First-principles data

AgHg2AlSe4 (I-42m) / HSE / computed energy band gap: 0.94 eV
GaSnBi, (110) film, about 12 Å thick, with Zn for the outermost Ga / vdW-DF / computed energy band gap: 0.00 eV
MoCoNi2Si5 (I-4m2), (100) surface, 7.5 Å film / HSE / computed energy band gap: 0.00 eV
ZnAlPS (R3m), (11-20) slab, 13.4 Å thin film / GGA-PBEsol / computed energy band gap: 1.69 eV
Pb2CdO2I2 (C2/m), two-dimensional crystal, 1-layer-thick film / HSE / computed energy band gap: 3.44 eV
CoCu7 (P21/m), (0 1 0) slab, 3.7 Å thin film / HSE / computed energy band gap: 0.00 eV
Y2Au (Pnma), (001) surface, 13.3 Å film / HISS / computed energy band gap: 0.00 eV
MoIr8 (I4/mmm), (100) surface, 4.1 Å film / r²SCAN / computed energy band gap: 0.00 eV
Cs3K3TeS2Se3 (R3) / HSE / computed energy band gap: 1.94 eV
ordered Cd0.4Zn0.6S0.2Te0.8 (R3m), (11-20) slab, 6.5 Å thin film / HSE / computed energy band gap: 2.51 eV
CdSr2Ca2O5 (Cm) / GGA-PBEsol / computed energy band gap: 2.62 eV
ordered Mg2.5Zn0.5Cu2 (P4/mmm), (1 1 0) slab, 8.8 Å thin film / GGA-PBEsol / computed energy band gap: 0.00 eV
AuSnSb (R3) / HSE / computed energy band gap: 0.00 eV
FePt2Au (R-3m) / HSE / computed energy band gap: 0.00 eV
RbCdInI4Br2 (C2) / LDA (VWN) / computed energy band gap: 1.76 eV
Cs2LaAgI6 (P-3m1), (10-10) surface, 21.7 Å film / PBEsol+D3 / computed energy band gap: 2.46 eV
VTi3C3N (R3m) / MS-B86bl / computed energy band gap: 0.00 eV
Cs2Hg3Ge2S8 (P-1) / GGA-PBEsol / computed energy band gap: 1.82 eV
CoNbGe2 (P4/nmm), (1 0 1) slab, 13.5 Å thin film / HSE03 / computed energy band gap: 0.00 eV
Mn2Cr3AlSe8 (R-3m) / PBEsol+DMFT / computed energy band gap: 1.07 eV
IrGe (P213) / GGA-PBEsol / computed energy band gap: 0.00 eV; vs expt.: IrGe (B13, MnP type, Pnma): band gap = 0 eV (a metal, no gap)
PtAu3In2 (C2/m) / HISS / computed energy band gap: 0.00 eV
TiNb2N3 (P-6m2) / HSE / computed energy band gap: 0.00 eV
Nb5Ir4Pd (P4/mmm), (1 0 1) slab, 5.6 Å thin film / HSE / computed energy band gap: 0.00 eV